## (10$\bar{1}$0) surface of wurtzite ZnO, originally clean, then Cl-substituted (O replaced by 2 Cl, 1.5 per nm²), recoil ejection of ZnCl from the surface, kick along the outward surface normal applied to ZnCl as a unit, bridging ligands included, 2 Zn-O, 1 Zn-Cl and 2 Cl-Zn surface bonds, Zn 2.85 Å beneath the topmost atom, 1.34 nm² supercell, T = 0 K
r2SCAN meta-GGA results
average Bader charge on the bonded Cl neighbours prior to recoil: -0.61 e
average Bader charge on the bonded O neighbours prior to recoil: -1.27 e
average Bader charge on the bonded Zn neighbours prior to recoil: 1.25 e